Simulation summary

According to TASK on r2SCAN geometries, AlP (F-43m) with Ge replacing 3.12% of the P atoms (7.6×10²⁰ cm⁻³) (periodic array of neutral dopants, at the undoped r2SCAN lattice, site symmetry -43m, no spin-orbit coupling) (remark: not checked against measurements; another form is close in energy, and other methods may prefer it; its carriers are neither clearly free nor bound; the valence band edge is ill-defined) has a computed ε̄_p(min) − E_V of the in-gap Ge p level, minority spin of 0.29 eV, a computed minority-spin Ge p gap-level bottom above the VBM of 0.07 eV, a computed top of the spin-minority Ge p states within the gap relative to the valence band maximum of 0.46 eV, an occupancy of the minority-spin in-gap Ge p level of 69 % and a share on Ge of the minority-spin Ge p level in the gap of 34 %.